Computed values

- monoclinic zirconium tantalum nitride Zr3Ta5N6 (C2/m): DFT-r2SCAN compression modulus 279 GPa
- HfZrTa6Ge4 (Amm2): PET-OMat-S (machine-learned potential) compression modulus 167 GPa
- trigonal cesium yttrium scandium selenide Cs2YScSe4 (P-3m1), using the Cs2YScS4 cell parameters: DFT-PBEsol compression modulus 66 GPa
- orthorhombic Nb-Au compound NbAu (Pnma): DFT-PBEsol compression modulus 199 GPa
- Ca4Ni4Al (C2/m): MACE-MPA-0 (machine-learned potential) compression modulus 48 GPa
- rhombohedral Y-Cu-Zn-Ga compound Y4Cu2ZnGa (R-3m): PET-OMat-S (machine-learned potential) compression modulus 63 GPa
- monoclinic Hf-Nb compound HfNb4 (C2/m), using the TiNb4 cell parameters: PET-OMAD-S (machine-learned potential) compression modulus 159 GPa
- LaHg2Zn (Fm-3m): DFT (LDA) compression modulus 75 GPa
- tetragonal strontium barium oxide Sr4BaO5 (I4/m): MACE-MPA-0 (machine-learned potential) compression modulus 81 GPa
- cubic lithium zinc silicide Li2ZnSi (F-43m): PET-OMAD-S (machine-learned potential) compression modulus 59 GPa
- ZnAl4Sb4S (R3m): SevenNet-0 (machine-learned potential) compression modulus 48 GPa
- Mg3Ga2O6 (R3m): SevenNet-l3i5 (machine-learned potential) compression modulus 140 GPa